DFT results

According to r2SCAN+rVV10 with HSE06 band edges, the rhombohedral RbPrSe2(10-14)/cubic ScNiBi(110) heterojunction (remark: 4f levels left out) has a valence offset (film less substrate) of -1.80 eV and a conduction offset (film less substrate) of 0.51 eV.

At the r2SCAN+rVV10 with HSE06 band edges level, tetragonal InGaP2(112) [zincblende (110)] with a tetragonal V3B2(201) overlayer (remark: this method failed a lab check: a barrier's change between two metals on one substrate) shows an electron barrier of 0.58 eV and a hole barrier of 1.20 eV.

According to r2SCAN+rVV10 with HSE06 band edges, Pmc21 ScAlN2(100) [wurtzite (11-20)] on R-3 CrCl3(0001) has a valence offset (film less substrate) of 2.57 eV and a conduction offset (film less substrate) of 2.87 eV.

According to r2SCAN with hybrid band edges, amorphous P0.9Be0.1O2.35 on 3C-SiC (remark: a learned potential made the glass; this method failed its lab check) has an electron barrier of 3.694 eV and a hole barrier of 3.468 eV.

At the r2SCAN+rVV10 level, NiAl(110) in contact with KCl(110) (rock salt structure) shows a spacing of 2.72 Å.

At the r2SCAN+rVV10 with HSE06 band edges level, the cubic CsAu(110)/hexagonal MoSe2(0001) heterojunction shows a valence offset (film less substrate) of 1.10 eV and a conduction offset (film less substrate) of 0.77 eV.

At the r2SCAN with HSE06's opening level, amorphous SiO2/largely crystalline HfO2 with a mixed oxide layer of 50% Al and 50% Bi (remark: a learned potential made the glass) shows a calculated slab gap of 4.468 eV.

At the r2SCAN+rVV10 level, Cu3Au(111) in contact with SnO(001) (litharge structure) (remark: this method failed a lab check: a work of adhesion's change between two substrates) shows a work of separation of 1.16 J/m², a work of adhesion (at most twice the metal's surface energy) of 1.16 J/m² and a contact angle of 107 degrees.

According to r2SCAN+rVV10, the rhombohedral NaScO2(10-14)/orthorhombic Cu2CdSiS4(110) interface has a work of separation of 0.52 J/m², a shortest distance across of 2.22 Å and an interface dipole of -1.00 eV.

According to r2SCAN with HSE06 band edges, Ru3Ti on amorphous SiO2 (remark: a learned potential made the glass; doubtful) has a hole barrier of 5.007 eV.

At the r2SCAN+rVV10 level, the rhombohedral YOF(0001)/cubic TaC(100) interface (remark: this method missed its lab check) shows an electronic permittivity of the film along the normal of 3.11.

At the r2SCAN+rVV10 with HSE06 band edges level, the tetragonal ZnSnP2(110)/tetragonal AlGaAs2(100) [zincblende (110)] heterojunction (remark: not checked against measurements) shows a valence offset (film less substrate) of -0.10 eV and a conduction offset (film less substrate) of -0.13 eV.

According to r2SCAN+rVV10, Au(001) in contact with PtCoO2(01−12) (delafossite structure) has a work of separation of 1.68 J/m², a work of adhesion (at most twice the metal's surface energy) of 1.68 J/m², a contact angle of 78 degrees and a spacing of 1.95 Å.

According to r2SCAN+rVV10, P4/mmm MnPt(110) on Cmcm SrSn(010) has a work of separation of 1.60 J/m², a shortest distance across of 2.71 Å and a contact potential of 2.41 eV.

At the DFT-r2SCAN level, interstitial Cl at the Al(001)/Ge(001) interface (1.55×10¹⁴/cm²) (remark: another sort of site lies lower; a lone dopant may differ; an idealized interface; this method failed its lab check) shows an electron barrier of 0.24 eV and a hole barrier of 0.11 eV.

At the r2SCAN+rVV10 level, Pt(111) in contact with BaO(110) (rock salt structure) shows a spacing of 2.39 Å.